Calculated properties

Compound, Space group, System, Functional, Substitution energy [eV]
Ca2MgCu4, I4/mcm, "Sc substituting for Mg, 1 in 4", HSE06, 0.04